Relaxed structures from a DFT study of Zn on Al's site at the Al core of the 90° Shockley partial in AlAs (F-43m)

They can include metastable forms and reference structures, such as a clean host or a free molecule. Learned potentials proposed many of the starting structures, and made any amorphous part.

The defect in the dipole's cell (Al287As288Zn, net moment 1 μB), relaxed in r2SCAN:
576
Lattice="19.6482 -19.728 0.0167 22.0094 19.728 -0.0284 0 0 16.0645" pbc="T T T"
Al 22.734 -16.02 0.019
As 15.679 -13.561 0.01
As 22.632 -13.56 0.012
Al 18.004 -12.738 0.012
As 10.985 -10.279 0.021
As 17.977 -10.275 0.008
As 24.896 -10.245 0.003
Al 20.299 -9.452 0.007
As 20.337 -6.992 0.005
As 27.228 -6.991 0.004
Al 22.656 -6.159 0.004
Al 29.537 -6.199 0.02
Al 8.626 -6.12 0.017
As 22.778 -3.7 0.004
As 29.596 -3.744 0.016
As 8.553 -3.648 0.021
Al 3.825 -2.865 0.012
Al 25.098 -2.858 -0.004
As 18.544 -0.43 -0.006
Al 1.117 0.418 0.016
Zn 14.456 0.657 -0.005
As 28.207 2.846 -0.005
As 35.476 2.831 0.005
As 7.628 2.888 -0.007
As 21.18 2.87 -0.006
Al 23.516 3.708 -0.003
Al 37.796 3.705 -0.015
As 30.642 6.094 0.03
As 16.734 6.182 -0.002
As 23.63 6.17 -0.001
Al 19.038 6.99 -0.004
Al 25.962 6.988 0.005
Al 32.978 6.954 -0.002
As 12.154 9.433 -0.012
As 19.062 9.444 0
As 26.001 9.456 -0.001
Al 14.459 10.224 0.021
Al 21.364 10.277 -0.007
Al 28.331 10.279 0.009
As 21.327 12.738 -0.014
As 28.313 12.752 -0.006
Al 16.724 13.483 -0.01
Al 23.635 13.565 -0.014
As 23.524 16.026 -0.026
Al 18.893 16.826 -0.025
As 3.462 -0.416 0.082
Al 8.031 0.432 0.063
Al 30.608 3.599 0.08
As 14.433 12.666 0.062
Al 31.91 -3.015 0.197
As 32.458 -0.606 0.682
As 34.761 -0.617 1.733
Al 11.094 0.656 1.824
As 12.254 -3.61 1.893
As 28.801 -0.462 1.944
As 16.983 -16.845 2.011
Al 19.293 -16.015 2.02
As 19.175 -13.559 2.017
As 26.062 -13.515 1.998
Al 14.472 -12.771 2.019
Al 21.484 -12.735 2.018
As 14.472 -10.287 2.015
As 21.451 -10.277 2.013
As 28.334 -10.26 2.001
Al 16.81 -9.458 2.018
Al 30.652 -9.511 2.009
Al 9.823 -9.417 2.033
Al 23.756 -9.443 2.014
As 30.642 -7.082 2.012
As 16.853 -6.988 2.02
As 23.788 -6.988 2.01
As 9.836 -6.921 2.026
Al 19.192 -6.168 2.014
Al 26.097 -6.173 2.008
Al 12.188 -6.096 1.965
As 5.047 -3.666 2.028
As 19.32 -3.705 2.017
As 26.191 -3.716 2.002
Al 35.149 -3.043 2
Al 21.659 -2.866 2.009
Al 28.501 -2.921 2.012
Al 14.682 -2.847 1.981
As 15.089 -0.425 2.024
As 21.963 -0.414 2.008
Al 17.43 0.396 2.006
Al 24.303 0.434 1.976
Al 39.348 0.432 1.973
As 4.231 2.873 2.007
As 17.724 2.855 1.992
As 24.671 2.881 2.005
As 10.925 3.039 1.974
Al 34.187 3.576 2.01
Al 20.042 3.692 2
Al 27.044 3.683 2.009
Al 6.484 3.771 1.98
Al 13.253 3.794 2.002
As 34.143 6.075 1.999
As 13.277 6.227 2.009
As 20.164 6.154 2.005
As 27.129 6.153 2.014
Al 29.479 6.948 2.04
Al 8.703 7.034 1.967
Al 15.596 6.981 2.009
Al 22.478 6.993 2.006
As 15.608 9.423 2.024
As 29.51 9.438 2.017
As 22.52 9.458 2.003
Al 17.907 10.247 2.009
Al 24.838 10.288 2.005
As 17.872 12.7 2.007
As 24.816 12.755 1.998
Al 20.161 13.542 1.996
Al 27.138 13.593 2.003
As 20.051 16.001 1.981
Al 22.336 16.846 1.982
As 22.016 19.302 1.989
Al 32.934 -6.301 2.109
Al 7.372 -2.792 2.06
Al 4.669 0.432 2.059
As 31.754 2.772 2.135
As 32.891 -3.868 2.234
As 7.075 -0.332 2.183
Al 31.049 0.398 2.421
As 11.802 -0.443 3.854
As 38.134 -0.425 3.911
Al 27.694 0.41 3.916
Al 35.75 0.411 3.855
As 20.447 -16.854 4.026
Al 22.743 -16.021 4.035
As 15.676 -13.571 4.021
As 22.629 -13.566 4.027
Al 18.003 -12.746 4.023
Al 24.922 -12.733 4.024
As 10.988 -10.285 4.034
As 17.98 -10.284 4.02
As 24.883 -10.285 4.02
Al 20.301 -9.458 4.02
Al 27.184 -9.481 4.014
Al 13.314 -9.419 4.018
As 20.344 -6.998 4.016
As 27.184 -7.045 4.017
As 13.337 -6.928 4.004
Al 29.501 -6.331 4.021
Al 22.66 -6.162 4.016
Al 15.696 -6.137 4.025
Al 8.678 -6.034 4.04
As 29.486 -3.915 4.005
As 36.291 -3.774 4.027
As 15.792 -3.667 4.03
As 22.785 -3.704 4.012
Al 3.804 -2.873 4.027
Al 18.175 -2.865 4.021
Al 25.104 -2.874 4.008
Al 11.166 -2.839 3.959
As 3.471 -0.419 4.021
As 18.499 -0.415 4.05
As 25.384 -0.418 3.991
Al 1.144 0.422 4.001
Al 20.855 0.421 4.025
As 28.201 2.839 4.037
As 14.32 2.885 3.995
As 21.18 2.872 4.009
As 35.453 2.854 3.995
As 7.544 3.027 4.022
Al 16.63 3.692 4.008
Al 23.517 3.711 4.008
Al 37.794 3.695 3.982
Al 9.82 3.85 4.034
As 16.717 6.147 4.016
As 23.636 6.175 4.013
As 9.843 6.276 3.982
Al 32.984 6.949 4.014
Al 12.151 7.033 4.016
Al 19.024 6.971 4.013
Al 25.969 6.999 4.017
As 19.055 9.426 4.013
As 12.148 9.464 4.018
As 26.016 9.472 4.012
Al 14.466 10.21 4.039
Al 21.357 10.266 4.012
Al 28.349 10.309 4.018
As 21.322 12.727 4.004
As 28.356 12.798 4.008
Al 16.725 13.498 4.02
Al 23.627 13.556 4.003
As 23.511 16.015 3.991
Al 18.888 16.849 3.975
As 8.697 -3.513 4.051
Al 14.099 0.433 4.056
Al 30.614 3.616 4.134
As 30.641 6.102 4.073
As 14.452 12.643 4.073
Al 31.702 -3.046 4.238
Al 8.031 0.635 4.307
As 31.184 -0.627 4.756
Al 10.33 0.629 5.479
As 28.889 -0.611 5.793
As 34.835 -0.482 5.896
Al 39.311 0.418 5.932
As 16.959 -16.856 6.021
Al 19.278 -16.029 6.032
As 19.166 -13.57 6.033
Al 14.511 -12.733 6.032
Al 21.477 -12.744 6.036
As 14.492 -10.261 6.022
As 21.444 -10.286 6.031
As 28.332 -10.254 6.028
Al 23.749 -9.453 6.027
Al 30.646 -9.49 6.046
Al 9.826 -9.417 6.042
Al 16.827 -9.449 6.027
As 16.871 -6.986 6.018
As 23.777 -7.001 6.026
As 9.839 -6.922 6.044
Al 19.206 -6.165 6.022
Al 26.086 -6.202 6.028
Al 12.188 -6.085 6.032
As 26.161 -3.753 6.025
As 5.008 -3.707 6.029
As 19.339 -3.706 6.014
As 12.247 -3.593 6.045
Al 28.474 -3.031 6.008
Al 21.679 -2.865 6.021
Al 35.133 -2.946 6.016
Al 7.316 -2.818 6.047
As 22.011 -0.415 6.013
Al 24.34 0.439 6.013
As 4.208 2.876 6.038
As 17.737 2.861 6.021
As 24.666 2.889 6.021
As 10.972 2.958 5.97
Al 20.055 3.694 6.019
Al 27.026 3.699 6.023
Al 34.273 3.687 6.04
Al 13.259 3.754 6.009
As 13.284 6.198 6.009
As 20.166 6.156 6.022
As 27.125 6.166 6.029
As 34.195 6.154 6.021
Al 8.7 7.037 6.005
Al 15.595 6.974 6.028
Al 22.48 6.989 6.022
As 15.612 9.416 6.042
As 22.516 9.451 6.02
As 29.506 9.458 6.032
Al 17.911 10.238 6.021
Al 24.834 10.274 6.021
As 17.882 12.687 6.016
As 24.801 12.736 6.012
Al 20.164 13.552 6.008
Al 27.12 13.563 6.013
As 20.049 16.015 5.987
Al 22.336 16.856 5.996
As 22.022 19.315 5.975
As 26.055 -13.514 6.051
As 30.641 -7.055 6.052
Al 32.947 -6.3 6.092
Al 14.662 -2.808 6.059
As 6.751 -0.415 6.127
Al 4.478 0.416 6.077
Al 17.363 0.415 6.071
As 31.942 2.828 6.15
Al 6.469 3.768 6.057
Al 29.469 6.978 6.057
As 32.916 -3.864 6.16
As 14.975 -0.356 6.183
Al 32.61 0.443 6.423
As 10.202 -0.413 7.735
Al 35.968 0.389 7.876
As 20.429 -16.857 8.046
As 15.68 -13.564 8.043
As 22.628 -13.56 8.047
Al 18.006 -12.742 8.044
Al 24.913 -12.691 8.044
As 17.981 -10.279 8.038
As 24.895 -10.243 8.039
Al 20.303 -9.453 8.039
Al 13.324 -9.439 8.035
Al 27.202 -9.433 8.034
As 13.369 -6.963 8.016
As 20.346 -6.991 8.034
As 27.228 -6.983 8.04
Al 15.721 -6.16 8.028
Al 22.665 -6.156 8.036
As 36.291 -3.799 8.002
As 15.855 -3.702 8.018
As 22.801 -3.693 8.03
Al 3.815 -2.867 8.048
Al 18.217 -2.876 8.028
Al 25.128 -2.859 8.035
Al 10.834 -2.799 7.955
As 18.587 -0.433 8.009
As 25.56 -0.413 7.957
As 38.28 -0.435 7.972
Al 20.908 0.421 8.015
Al 27.951 0.415 7.952
As 35.475 2.825 8.032
As 7.621 2.882 8.027
As 21.194 2.874 8.027
As 28.239 2.861 8.007
As 14.4 3.019 8.023
Al 23.526 3.712 8.033
Al 37.797 3.7 8.015
Al 9.868 3.788 7.981
Al 16.687 3.761 8.031
As 9.846 6.227 7.996
As 16.752 6.201 8.038
As 23.633 6.171 8.033
Al 12.152 7.003 8.019
Al 19.05 7.005 8.032
Al 25.965 6.983 8.041
Al 32.987 6.964 8.032
As 12.15 9.438 8.026
As 25.998 9.449 8.033
As 19.067 9.455 8.035
Al 14.46 10.212 8.05
Al 21.367 10.283 8.028
Al 28.326 10.271 8.044
As 21.326 12.743 8.02
As 28.299 12.739 8.028
Al 16.725 13.482 8.017
Al 23.633 13.566 8.02
As 23.517 16.025 8.008
Al 18.894 16.828 7.999
Al 22.723 -16.02 8.056
As 10.989 -10.273 8.054
Al 29.541 -6.2 8.057
Al 8.609 -6.137 8.054
As 8.517 -3.677 8.06
As 29.607 -3.737 8.054
As 3.448 -0.418 8.119
Al 1.108 0.416 8.052
Al 7.916 0.407 8.104
Al 30.635 3.633 8.112
As 30.648 6.117 8.059
As 14.439 12.65 8.081
Al 31.932 -3.026 8.225
Al 13.961 0.622 8.272
As 32.498 -0.618 8.683
Al 11.648 0.623 9.415
As 34.778 -0.624 9.763
As 12.262 -3.58 9.9
As 16.977 -16.848 10.046
As 26.06 -13.521 10.034
As 14.477 -10.285 10.048
As 21.453 -10.275 10.048
As 28.33 -10.257 10.035
Al 16.816 -9.462 10.046
Al 30.643 -9.498 10.045
Al 23.758 -9.436 10.05
As 16.865 -6.995 10.042
As 23.794 -6.98 10.045
Al 19.201 -6.168 10.043
Al 26.104 -6.16 10.047
Al 12.193 -6.07 9.991
As 19.343 -3.706 10.04
As 26.215 -3.701 10.045
Al 35.16 -3.053 10.026
Al 21.685 -2.86 10.037
Al 14.709 -2.828 10.006
As 15.281 -0.432 10.04
As 22.049 -0.412 10.009
As 28.87 -0.448 10.016
Al 17.554 0.407 10.041
Al 24.405 0.424 9.989
Al 39.333 0.429 10.003
As 4.222 2.869 10.041
As 10.964 2.947 9.97
As 17.767 2.867 10.034
As 24.696 2.878 10.03
Al 34.191 3.582 10.041
Al 20.072 3.705 10.04
Al 27.068 3.67 10.05
Al 6.479 3.76 10.008
Al 13.231 3.811 10.005
As 27.14 6.145 10.043
As 34.15 6.081 10.031
As 13.292 6.243 10.037
As 20.177 6.164 10.039
Al 8.701 7.035 9.997
Al 15.604 6.994 10.045
Al 22.488 6.999 10.042
As 22.522 9.461 10.038
Al 17.909 10.256 10.043
Al 24.84 10.287 10.04
As 17.87 12.708 10.04
As 24.812 12.753 10.032
Al 20.16 13.549 10.029
Al 27.133 13.588 10.038
As 20.045 16.007 10.013
Al 22.331 16.849 10.016
As 22.009 19.305 10.029
Al 19.288 -16.017 10.056
As 19.174 -13.56 10.053
Al 14.476 -12.768 10.052
Al 21.483 -12.734 10.054
Al 9.828 -9.41 10.067
As 30.636 -7.069 10.056
As 9.844 -6.914 10.056
Al 32.942 -6.328 10.127
As 5.035 -3.674 10.062
Al 28.532 -2.903 10.069
Al 7.358 -2.799 10.1
Al 4.647 0.425 10.107
Al 29.486 6.953 10.079
As 15.613 9.434 10.059
As 29.515 9.442 10.051
As 32.918 -3.91 10.236
As 7.027 -0.349 10.245
As 31.768 2.796 10.153
Al 31.156 0.405 10.431
As 11.813 -0.387 11.723
As 38.126 -0.424 11.948
Al 35.734 0.403 11.908
Al 27.188 -9.466 12.048
Al 13.314 -9.412 12.048
As 13.339 -6.92 12.028
Al 15.705 -6.149 12.044
As 15.817 -3.69 12.038
As 22.797 -3.696 12.047
Al 18.197 -2.868 12.041
Al 11.204 -2.763 11.967
As 25.435 -0.412 12.032
Al 1.144 0.422 12.047
Al 14.121 0.397 12.001
Al 20.945 0.419 12.04
As 35.445 2.848 12.031
As 14.324 2.869 11.987
As 21.205 2.875 12.045
As 7.562 3.009 12.04
Al 16.625 3.689 12.032
Al 23.539 3.708 12.042
Al 37.786 3.69 12.018
Al 9.846 3.82 11.978
As 16.721 6.147 12.048
As 23.647 6.174 12.044
As 9.85 6.256 11.995
Al 32.986 6.95 12.048
Al 12.149 7.041 12.032
Al 19.026 6.974 12.045
Al 25.979 6.997 12.047
As 19.055 9.43 12.046
As 12.146 9.472 12.046
As 26.023 9.472 12.043
Al 21.357 10.269 12.045
As 21.32 12.73 12.037
As 28.364 12.803 12.039
Al 23.626 13.558 12.036
As 23.508 16.018 12.026
Al 18.883 16.851 12.011
As 20.447 -16.853 12.062
Al 22.745 -16.021 12.069
As 15.675 -13.574 12.056
As 22.631 -13.565 12.062
Al 18.001 -12.746 12.058
Al 24.926 -12.729 12.055
As 10.99 -10.283 12.067
As 17.98 -10.283 12.054
As 24.888 -10.278 12.054
Al 20.302 -9.455 12.054
As 20.346 -6.994 12.05
As 27.192 -7.028 12.055
Al 29.502 -6.277 12.064
Al 22.663 -6.154 12.052
Al 8.688 -6.019 12.066
As 29.519 -3.858 12.072
As 36.288 -3.772 12.067
As 8.723 -3.5 12.072
Al 3.803 -2.874 12.062
Al 25.12 -2.861 12.056
As 3.477 -0.418 12.084
As 18.619 -0.429 12.061
Al 27.781 0.378 12.063
As 28.214 2.833 12.077
As 30.647 6.098 12.107
Al 14.465 10.216 12.074
Al 28.354 10.313 12.052
As 14.449 12.646 12.112
Al 16.722 13.502 12.055
Al 31.775 -3.024 12.223
Al 30.619 3.607 12.169
Al 8.062 0.615 12.328
As 31.461 -0.641 12.594
Al 10.408 0.67 13.4
As 19.336 -3.707 14.049
As 28.935 -0.524 13.992
As 34.879 -0.477 13.982
Al 17.438 0.395 14.039
Al 24.342 0.431 14.048
Al 39.305 0.417 13.969
As 10.969 2.99 13.966
Al 20.047 3.69 14.048
Al 13.257 3.762 13.981
As 13.285 6.205 14.022
Al 8.71 7.029 14.017
As 24.807 12.74 14.042
Al 20.161 13.553 14.042
Al 27.128 13.569 14.042
As 20.045 16.016 14.023
Al 22.333 16.856 14.031
As 22.016 19.315 14.013
As 16.958 -16.856 14.056
Al 19.277 -16.028 14.066
As 19.166 -13.568 14.068
As 26.064 -13.516 14.078
Al 14.505 -12.734 14.063
Al 21.477 -12.741 14.068
As 14.489 -10.261 14.052
As 21.445 -10.282 14.064
As 28.338 -10.259 14.055
Al 30.647 -9.482 14.075
Al 9.828 -9.413 14.074
Al 16.824 -9.449 14.06
Al 23.751 -9.446 14.058
As 16.866 -6.986 14.051
As 23.78 -6.993 14.061
As 30.641 -7.048 14.083
As 9.845 -6.916 14.071
Al 32.945 -6.284 14.132
Al 19.202 -6.165 14.056
Al 26.09 -6.18 14.063
Al 12.191 -6.071 14.056
As 5.024 -3.7 14.06
As 26.183 -3.734 14.068
As 12.261 -3.576 14.058
Al 21.676 -2.865 14.053
Al 28.481 -2.908 14.059
Al 35.135 -2.941 14.063
Al 7.34 -2.825 14.064
Al 14.692 -2.842 14.065
As 15.095 -0.426 14.05
As 22.015 -0.417 14.062
Al 4.527 0.42 14.126
As 4.226 2.876 14.068
As 17.725 2.855 14.05
As 24.673 2.884 14.058
Al 27.034 3.698 14.062
Al 34.258 3.676 14.076
Al 6.489 3.766 14.067
As 34.191 6.146 14.054
As 20.167 6.152 14.052
As 27.127 6.167 14.063
Al 15.593 6.98 14.053
Al 22.482 6.986 14.05
Al 29.472 6.973 14.091
As 15.61 9.423 14.078
As 22.518 9.45 14.05
As 29.51 9.457 14.066
Al 17.91 10.24 14.054
Al 24.837 10.276 14.05
As 17.879 12.69 14.051
As 32.915 -3.851 14.2
As 6.824 -0.414 14.188
As 31.932 2.803 14.187
Al 32.619 0.414 14.417
As 10.464 -0.343 15.796
Al 35.994 0.401 15.938
As 13.363 -6.964 16.045
As 36.289 -3.799 16.048
Al 10.89 -2.802 16.004
As 38.294 -0.437 16.02
Al 27.813 0.398 15.955
As 14.308 3.02 16.036
Al 9.857 3.807 15.97
As 9.852 6.238 16.025
Al 12.162 6.998 16.038
As 20.439 -16.855 16.076
Al 24.917 -12.691 16.069
Al 13.32 -9.441 16.065
Al 27.204 -9.439 16.061
Al 15.716 -6.162 16.064
As 15.846 -3.702 16.059
Al 18.207 -2.877 16.06
As 25.446 -0.411 16.05
Al 20.873 0.418 16.054
Al 16.628 3.738 16.052
